First-principles data

Calculations on TiCuAl4 [I4/mmm] with DFT (PBEsol) yield a bulk modulus of 117 GPa.

Calculations on HfLi2As2 [P-3m1] with r2SCAN+rVV10 yield a bulk modulus of 65 GPa.

With DFT (PBEsol), we obtain for Mo2Si3 [I4/mmm] a bulk modulus of 220 GPa.

Calculations on La3Cu3Bi4 [I-43d] with r2SCAN+rVV10 yield a bulk modulus of 71 GPa.

With DFT (PBEsol), we obtain for Cu2LiSi [Fm-3m] a bulk modulus of 120 GPa.

With r2SCAN meta-GGA, we obtain for brannerite-type V2MgO6 a bulk modulus of 59 GPa.

With r2SCAN meta-GGA, we obtain for Cu5Al9TiS20 [Cm] a bulk modulus of 94 GPa.

With r2SCAN meta-GGA, we obtain for TiBiF7 [P21] a bulk modulus of 33 GPa.

Calculations on NiCo7Fe8 [Pm-3m] with r2SCAN meta-GGA yield a bulk modulus of 198 GPa.

Calculations on SnK2Sb2 [Ibam] with r2SCAN+rVV10 yield a bulk modulus of 18 GPa.

With r2SCAN meta-GGA, we obtain for Hf3Al3C5 [P63/mmc] a bulk modulus of 213 GPa.

Calculations on Hf4Ti2RhIr5Bi2Sb4 [P21/m] with r2SCAN meta-GGA yield a bulk modulus of 117 GPa.